Computed values

cubic Rh7 Ta1 in Fm-3m, no. 225
functional: r2SCAN
unit-cell parameter a: 7.669 Å